1. ZrPtSi3 (P2/m), constrained to the ZrNiSi3 lattice: DFT (PBEsol) density of states within about 0.2 eV of the Fermi level 0.218 states/eV per atom
2. Ti2Mo2CN (Imm2), (100) plane strained biaxially by -3%: SCAN density of states within about 0.2 eV of the Fermi level 0.805 states/eV per atom
3. ZrRhAl5 (P4/mmm), (100) in-plane biaxial strain of -2.4%, no out-of-plane cell relaxation: DFT (PBEsol) density of states within about 0.2 eV of the Fermi level 0.319 states/eV per atom, energy relative to the unstrained cell 20.15 meV/atom, mean in-plane stress, positive in tension -8.333 GPa
4. Hf6CN2 (P-31m), (10-10) plane strained biaxially by -1%: DFT (r2SCAN) density of states within about 0.2 eV of the Fermi level 0.772 states/eV per atom, energy relative to the unstrained cell 4.061 meV/atom, mean in-plane stress, positive in tension -4.200 GPa
5. Mo4IrRhNi2 (P4/mmm): DFT (PBEsol) density of states within about 0.2 eV of the Fermi level 0.902 states/eV per atom, shear modulus (Hill average) 124.0 GPa, Young's modulus (Hill average) 325.3 GPa, elastic constant C11 368.0 GPa, elastic constant C12 262.6 GPa, elastic constant C13 227.3 GPa
6. Mo2RhNi (Pmmn), (001) in-plane biaxial strain of +2.25%, no out-of-plane cell relaxation: DFT (PBEsol) density of states within about 0.2 eV of the Fermi level 0.721 states/eV per atom, energy relative to the unstrained cell 25.58 meV/atom, mean in-plane stress, positive in tension 12.98 GPa
7. CuCoGe (P-62m): DFT (LDA) density of states within about 0.2 eV of the Fermi level 0.424 states/eV per atom
8. rutile-type RuO2: LDA (VWN) density of states within about 0.2 eV of the Fermi level 0.597 states/eV per atom
9. CoAg2Cu2 (I4/mmm): DFT (PBEsol) density of states within about 0.2 eV of the Fermi level 0.757 states/eV per atom, spin polarisation near the Fermi level -61.84 %, largest spin moment on one atom 1.478 μB, magnetocrystalline anisotropy (positive for an easy axis) 0.049 meV/atom, magnetocrystalline anisotropy per volume (positive for an easy axis) 0.593 MJ/m³, orbital moment of the most magnetic element 0.109 μB
10. tetragonal SrCuO2, +1.5% axial strain along [001] at fixed cross-section: DFT (PBEsol) density of states within about 0.2 eV of the Fermi level 0.179 states/eV per atom, mean Fermi velocity 6.727 10⁵ m/s, energy relative to the unstrained cell 1.314 meV/atom, uniaxial stress, positive in tension 2.512 GPa
11. V7Mo2 (C2/m), pressure: 4 GPa: DFT (r2SCAN) density of states within about 0.2 eV of the Fermi level 1.279 states/eV per atom
12. CaMg (Pm-3m): hybrid DFT (HSE06) density of states within about 0.2 eV of the Fermi level 0.740 states/eV per atom, mean Fermi velocity 6.877 10⁵ m/s, shear modulus (Hill average) 15.54 GPa, Young's modulus (Hill average) 38.70 GPa, elastic constant C11 34.24 GPa, elastic constant C12 20.87 GPa
13. Au2In4Sn (I4mm), -3.6% uniaxial strain along [001]: TASK density of states within about 0.2 eV of the Fermi level 0.389 states/eV per atom
14. CaTiN2 (I41/amd): DFT (PBEsol) density of states within about 0.2 eV of the Fermi level 0.050 states/eV per atom
15. TiPdNi4 (F-43m), +2.4% uniaxial deformation along [001]: revTPSS density of states within about 0.2 eV of the Fermi level 1.037 states/eV per atom
16. WTaTe4 (Cmm2): rev-vdW-DF2 density of states within about 0.2 eV of the Fermi level 0.577 states/eV per atom